Within DFT (PBEsol), Zr8Fe3Pt [C222] (+2.4% shear strain between [001] and [010]) is found to have a DOS within ~0.4 eV of E$_F$ of 1.140 states/eV per atom, an E$_{strained}$ − E$_{unstrained}$ of 0.452 meV/atom and a τ$_{shear}$ of 0.315 GPa.
intermetallic Re$_3$Pt$_{12}$Cu [P4/mmm] ([001]–[100] shear strain: +3%) was studied in r2SCAN+SOC, where its DOS within ~0.4 eV of E$_F$ equals 1.044 states/eV per atom.
Within HSE06 hybrid DFT, CsUTiTe5 [Pmma] (+1.6% biaxial strain in the (001) plane) is found to have a DOS within ~0.4 eV of E$_F$ of 0.262 states/eV per atom, a spin polarisation in the vicinity of the Fermi level of 31.42 % and a largest local spin magnetic moment μ$_{spin}$ of 2.113 μB.
Within r2SCAN meta-GGA, D03 triiron silicide (AFM, alternating (110) planes) is found to have a DOS within ~0.4 eV of E$_F$ of 0.740 states/eV per atom and a largest local spin magnetic moment μ$_{spin}$ of 2.787 μB. Measurements on Fe3Si (DO3, Fm-3m) find an ordered moment of 2.2 μB (for Fe, Fe [B] site, 8 Fe neighbours).
intermetallic CoPt$_2$Ni$_8$ [C2/m] (under biaxial strain of +1% in the (010) plane, other dimensions fixed) was studied in HSE06 hybrid DFT, where its DOS within ~0.4 eV of E$_F$ equals 0.345 states/eV per atom, its spin polarisation in the vicinity of the Fermi level equals -34.96 % and its largest local spin magnetic moment μ$_{spin}$ equals 2.187 μB.
TiNbW2Al12 [Pmmm] (+1.5% uniaxial strain along [100]) was studied in HSE06 hybrid DFT, where its DOS within ~0.4 eV of E$_F$ equals 0.247 states/eV per atom.
Within HSE06 hybrid DFT, intermetallic Hf$_7$Ni$_6$ [R$\bar{3}$m] is found to have a DOS within ~0.4 eV of E$_F$ of 0.711 states/eV per atom.
PdAgCuS4 [Imma] was studied in r2SCAN meta-GGA, where its DOS within ~0.4 eV of E$_F$ equals 0.438 states/eV per atom.
Within optB88-vdW, HfTi$_2$PdNi$_3$P$_4$ [Pm] (+1% (001) biaxial strain) is found to have a DOS within ~0.4 eV of E$_F$ of 0.391 states/eV per atom.
Within TASK, AgPb2As3 [Cc] (on the lattice of AgGe2As3) is found to have a DOS within ~0.4 eV of E$_F$ of 0.397 states/eV per atom.
Within rMS-RPBEl, Ti6NbAl5 [Cmmm] is found to have a DOS within ~0.4 eV of E$_F$ of 0.804 states/eV per atom.
Within DFT (PBEsol), intermetallic Zr$_2$OsCo [R$\bar{3}$m] (+1.5% (110) biaxial strain) (remark: not the ground state) is found to have a DOS within ~0.4 eV of E$_F$ of 0.661 states/eV per atom, a largest local spin magnetic moment μ$_{spin}$ of 0.907 μB, an E$_{strained}$ − E$_{unstrained}$ of 5.945 meV/atom and a mean in-plane stress (negative in compression) of 3.778 GPa.
Within SG4, the silver indium antimonide Ag$_8$In$_2$Sb [C2/m] is found to have a DOS within ~0.4 eV of E$_F$ of 0.260 states/eV per atom.
TiVS2 [P-31m] was studied in DFT-LDA, where its DOS within ~0.4 eV of E$_F$ equals 0.765 states/eV per atom.
InGa$_5$AsBi$_5$ [P3m1] was studied in TASK, where its DOS within ~0.4 eV of E$_F$ equals 0.042 states/eV per atom.
NbWSe$_2$Te$_2$ [P3m1] (+1% (0001) biaxial strain) was studied in DFT-LDA (remark: doubtful: the average over energy may be far from the value at the Fermi level itself, and can even change the other way), where its DOS within ~0.4 eV of E$_F$ equals 0.464 states/eV per atom.
Within r2SCAN+rVV10, the yttrium platinum arsenide Y$_3$Pt$_4$As$_4$ [Immm] is found to have a DOS within ~0.4 eV of E$_F$ of 0.339 states/eV per atom.
Within r2SCAN+D3(BJ), V$_2$Sn$_2$S$_3$Se$_5$ [P3m1] (NSP calculation) is found to have a DOS within ~0.4 eV of E$_F$ of 0.551 states/eV per atom.
Ti$_3$Cr$_3$CN$_5$ [P3m1] was studied in DFT (PBEsol), where its DOS within ~0.4 eV of E$_F$ equals 0.631 states/eV per atom, its spin polarisation in the vicinity of the Fermi level equals 32.36 % and its largest local spin magnetic moment μ$_{spin}$ equals 2.229 μB.
Within r2SCAN meta-GGA, intermetallic Nb$_6$Pt$_7$ [R$\bar{3}$m] is found to have a DOS within ~0.4 eV of E$_F$ of 0.829 states/eV per atom, a G$_{Hill}$ of 85.00 GPa, a Young's modulus (Voigt–Reuss–Hill average) of 228.7 GPa, a second-order elastic constant C$_{11}$ of 439.9 GPa, a second-order elastic constant C$_{12}$ of 173.1 GPa and a second-order elastic constant C$_{13}$ of 138.8 GPa.
Within HSE06 hybrid DFT, the uranium silver silicide UAg$_2$Si$_2$ [I4/mmm] is found to have a DOS within ~0.4 eV of E$_F$ of 0.291 states/eV per atom and a largest local spin magnetic moment μ$_{spin}$ of 2.521 μB.
Within HSE06 hybrid DFT, the vanadium selenide V$_3$Se [I$\bar{4}$2m] is found to have a DOS within ~0.4 eV of E$_F$ of 0.563 states/eV per atom.
Within DFT (PBEsol), V7Cr6 [R-3m] (+1.5% biaxial strain in the (0001) plane) (remark: doubtful: the average over energy may be far from the value at the Fermi level itself, and can even change the other way) is found to have a DOS within ~0.4 eV of E$_F$ of 1.032 states/eV per atom.
ordered Al$_{4.5}$In$_{1.5}$N [P$\bar{3}$m1] was studied in HSEsol, where its DOS within ~0.4 eV of E$_F$ equals 0.294 states/eV per atom.
the manganese cobalt palladium germanide MnCoPd$_2$Ge$_8$ [I4mm] was studied in r2SCAN meta-GGA (remark: not the ground state), where its DOS within ~0.4 eV of E$_F$ equals 0.487 states/eV per atom, its spin polarisation in the vicinity of the Fermi level equals -10.76 % and its largest local spin magnetic moment μ$_{spin}$ equals 3.283 μB.
VSn2 [Fddd] was studied in r2SCAN+rVV10, where its DOS within ~0.4 eV of E$_F$ equals 0.640 states/eV per atom.
α-titanium aluminum carbide 312 ([1$\bar{1}$00]–[0001] shear strain: +3%) was studied in r2SCAN meta-GGA, where its DOS within ~0.4 eV of E$_F$ equals 0.299 states/eV per atom, its E$_{strained}$ − E$_{unstrained}$ equals 4.557 meV/atom and its τ$_{shear}$ equals 3.839 GPa.
the chromium tungsten boride CrWB$_8$ [Pmn2$_1$] was studied in r2SCAN meta-GGA, where its DOS within ~0.4 eV of E$_F$ equals 0.112 states/eV per atom.
Within HSEsol+SOC, intermetallic SrCd$_6$ZnAg$_3$ [Amm2] (P = 6 GPa) is found to have a DOS within ~0.4 eV of E$_F$ of 0.338 states/eV per atom.
the zinc tin arsenide Zn$_2$SnAs$_3$ [Cm] (ordered variant in Imm2) was studied in HSE06 hybrid DFT, where its DOS within ~0.4 eV of E$_F$ equals 0.350 states/eV per atom.
Within MVS, HfTaTeSSe$_2$ [Pm] (-1.2% (001) biaxial strain) is found to have a DOS within ~0.4 eV of E$_F$ of 0.398 states/eV per atom.
Within HSE06 hybrid DFT, the vanadium tungsten cobalt germanide V$_3$WCo$_4$Ge$_4$ [Pm] is found to have a DOS within ~0.4 eV of E$_F$ of 0.341 states/eV per atom.